{"formula": "SiOCN (amorphous, 11 at% H, model formula Si40O40N18C10H14)", "case": "one NO molecule, at one cell's bottleneck, in a ring of 8 Si, 2 C, 1 N and 5 O atoms, centred 1.96 Å from the nearest atom of the undisturbed glass, closest contact N to H 2.33 Å", "xc": "PBE0-D3(BJ) on r²SCAN+rVV10 geometries", "remark": "not checked against measurements; the glass is a bond-switching model; the search can miss sites where the gas takes an electron or reacts", "barrier to permeation (highest point of the easiest path through the glass, relative to the free gas) [eV]": 0.82, "barrier to diffusion (highest point of the easiest path through the glass, relative to the lowest site) [eV]": 1.16}
{"formula": "hafnium silicate", "sg": "I4_1/amd", "case": "Ti_{Hf}-Si_{Hf} pair, global-minimum configuration found for each charge state", "xc": "HSE06", "remark": "not checked against measurements", "transition level above valence band (0/-1) [eV]": 3.62, "pressure coefficient of the transition level's height above the valence band (0/-1) [meV/GPa]": 33, "pressure coefficient of the transition level's depth below the conduction band (0/-1) [meV/GPa]": -9}
{"formula": "silicon", "case": "Se_{Si}-Au_{Si} pair, spin-polarized, total moment 1 μB at charge state 0 and 0 μB at charge state -1", "xc": "r2SCAN", "remark": "such energies were too low in their lab check", "vertical photoionization energy (electron release from charge -1) [eV]": 0.12, "vertical emission energy if radiative (hole capture at charge -1) [eV]": 0.66}
{"formula": "amorphous Si3N4 slab bearing 4.3 NH2 and 4.3 NH per square nanometer of surface", "case": "etch step (*N)SiF3 + HF(g) + NH3(g) → *NH + NH3(g) + SiF4(g) (HF breaking the last Si-N back bond, with NH3 as the proton's relay; once the site has reacted with 2 HF), Si site, reactant r(Si-F) = 1.57, 1.58, 1.59 Å and r(Si-N) = 1.68 Å, rupture of the 1.68 Å bond, A_cell = 1.16 nm²", "xc": "r²SCAN+rVV10", "remark": "not checked against measurements; its edge-sharing tetrahedra may be unusually reactive; one patch of a glass that a learned potential made; one site of one small amorphous model; the reference surface relaxed to a lower form; the surface is metastable, as it has a lower form", "reaction energy (from the separated reactants to the separated products) [eV]": -0.77, "reaction energy (from the separated reactants to the adsorbed products, before desorption) [eV]": -2.13, "desorption energy of both gaseous products [eV]": 1.35}
{"formula": "aq. Br2 oxidation of In(OH)2(H2O)-PH2 (In-P bond, InP cluster model)", "case": "multistep oxidation in 1 M etchant with 3 extra explicit solvent waters", "xc": "r²SCAN-D4/SMD//B3LYP-D4", "remark": "this method missed its lab check; no saddle was found, so a constrained structure stands in for it; in ωB97M-V/SMD it lies below a neighboring minimum, so is no barrier from that side; includes the metal's uptake of water; the metal may hold too few waters", "Gibbs energy of the second transition state relative to the separated reactants (P-Br forms, 25 °C) [kJ/mol]": -170.3}
{"formula": "amorphous In-Ga-Zn oxide (In:Ga:Zn = 1:1:2)", "case": "metal atom (of those within 4 Å) whose 1s level changes most at an O vacancy (charge +2)", "xc": "LAK ΔSCF on r²SCAN geometries", "remark": "not checked against measurements; a learned potential made the glass; most sites include a lasting rearrangement of the glass", "scatter (1σ) of the core-level In 3d binding-energy shift (over 7 sites where that is In) [eV]": 0.45}
{"formula": "gaseous Nb(NtBu)(NEt2)2", "case": "name: (tert-butylimido)bis(diethylamido)niobium", "xc": "binary-encounter-Bethe (BEB) theory on G0W0 levels//ωB97X-D3(BJ)", "remark": "not checked against measurements", "total electron-impact ionization cross section at 8 eV [Å²]": 0.380, "total electron-impact ionization cross section at 10 eV [Å²]": 1.85, "total electron-impact ionization cross section at 12 eV [Å²]": 3.73, "total electron-impact ionization cross section at 15 eV [Å²]": 9.07, "total electron-impact ionization cross section at 20 eV [Å²]": 20.2, "total electron-impact ionization cross section at 30 eV [Å²]": 35.7}
{"formula": "amorphous In-Zn-O with In:Zn = 5:1", "case": "Zn atom (bonded to 4 O; 2.10 Å from the defect) at an O vacancy (charge +2; the missing O was bonded to 2 In and 1 Zn; nearest metals Zn at 2.1 Å, In at 2.5 Å, In at 2.5 Å, Zn at 2.6 Å and In at 3.4 Å)", "xc": "r2SCAN", "remark": "such values missed their lab check; a learned potential made the glass", "quadrupole coupling C_Q of ⁶⁷Zn [MHz]": 22.1, "field-gradient asymmetry η": 0.69}
{"formula": "originally bare GaN(10-10) in which 6.1 N per nm² were replaced by 3 F apiece", "case": "reaction N(surface) + 3 HF(g) → 3 F(surface) + NH3(g), surface unit cell of 0.99 nm²", "xc": "RPBE//r²SCAN+rVV10", "remark": "not checked against measurements; a rebuilt layer, which a real surface needn't reach", "mean reaction energy (from zero up to this coverage) [eV]": -2.40, "mean reaction energy (from 4.1 per nm² up to this coverage) [eV]": -1.53}
{"formula": "the gas-phase dissociative electron attachment e⁻ + GeMe2(tBu) → GeMe2 + tBu⁻", "xc": "CCSD(T)//ωB97X-D3(BJ)", "remark": "not checked against measurements; a structure keeps a stray imaginary mode", "thermochemical threshold energy at 0 K [eV]": 1.82}
{"formula": "polar orthorhombic (Pca21) HfO2 with La on 12.5% of the cation sites and compensating vacancies on 3.12% of the O sites", "case": "(001) film at +2% biaxial strain, one quasi-random Hf28La4O62 cell, uniform polarization reversal with oxygen crossing the cation planes, through Pbcm", "xc": "HSE06 on r²SCAN+rVV10 geometries", "remark": "the polar phase is strongly distorted; includes an atom's hop to another site", "calculated band gap (at the transition state) [eV]": 4.72}
{"formula": "tetragonal SrTiO3", "sg": "I4/mcm", "case": "Pt on Ti's site, net spin 0 μB at charge 0 and 1 μB at charge -1", "xc": "DD-r²SCAN", "remark": "depends on the cell's size; may include a distortion of the host itself; such values missed their lab check", "relaxation energy (charge 0, from the geometry of charge -1) [eV]": 1.44, "Huang Rhys factor (charge 0, from the geometry of charge -1)": 39, "effective phonon energy (charge 0, along the 0/-1 configuration coordinate) [meV]": 32, "effective phonon energy (charge -1, along the 0/-1 configuration coordinate) [meV]": 30, "emission width at 0 K (hole capture at charge -1) [eV]": 0.58}
{"formula": "Cu interstitial near the amorphous HfO2/amorphous In3GaZn2O8 interface", "case": "amorphous In3GaZn2O8 side of interface 2, depth 0.5 Å, bound to 4 O and 1 Zn in the +3 charge state, 2 O and 1 Zn in the +1 state", "xc": "HSE06", "remark": "one site in one model; one charge is only metastable; the glass itself may hold the carrier; includes a wider rearrangement of the stack", "transition level above valence band of amorphous In3GaZn2O8 (+2/+1) [eV]": 2.29, "transition level below conduction band of amorphous In3GaZn2O8 (+2/+1) [eV]": -0.02, "transition level above valence band of amorphous HfO2 (+2/+1) [eV]": 2.27, "transition level below conduction band of amorphous HfO2 (+2/+1) [eV]": 3.28}
{"formula": "transition state of the gas-phase oxidative addition Ru(chd)(CO)2 + HF → RuH(chd)F(CO)2", "case": "singlet path; chd: 1,3-cyclohexadiene", "xc": "ωB97X-D3(BJ)", "F-H distance (breaking bond) [Å]": 1.43, "F-H Mayer bond order (breaking bond)": 0.24, "Ru-F distance (forming bond) [Å]": 2.14, "Ru-F Mayer bond order (forming bond)": 0.45, "Ru-H distance (forming bond) [Å]": 1.60, "Ru-H Mayer bond order (forming bond)": 0.59}
{"formula": "the aqueous cleavage of the Ge-O bond of Ge(OH)3-OGe(OH)3 (a cluster model of GeO2) by OH⁻", "case": "2 further explicit waters, etchant at 1 mol/L, associative path", "xc": "LC-ωPBE-D3(BJ)/SMD//B3LYP-D4", "remark": "this method missed its lab check; the change with temperature is unreliable", "log10 of the Eyring rate per bond in s⁻¹ (80 °C, 1 mol/L of etchant)": 8.1}
{"formula": "Cl interstitial near the amorphous Al2O3/amorphous InGaZnO4 interface", "case": "amorphous InGaZnO4 side of interface 1, depth 0.9 Å, bound to 1 Ga and 1 Zn in the +1 charge state, 1 Ga and 1 Zn in the -1 state", "xc": "r2SCAN", "remark": "one site in one model; one charge is only metastable; the glass itself may hold the carrier; includes a wider rearrangement of the stack; the defect moves or rebonds away from this site; not converged with the cell's size; the same calculation in HSE06 missed its lab check", "transition level above valence band of amorphous InGaZnO4 (0/-1) [eV]": -0.20}